Computed values

ZnInGaO4 (R3m), vacancy on O's site, ordered model, (1 Zn + 3 In)-coordinated O site, neutral, 1e20 defects/cm³, 300 K, relaxation-time approximation by HSE06 (partly with r²SCAN force constants) + T-matrix and Boltzmann transport (remark: the same calculation in r2SCAN missed its lab check; the real, disordered material conducts heat much less well; a lower structure may have been missed; this charge state may not be the stable one) => mean free path below which phonons carry 50% of the heat 120 nm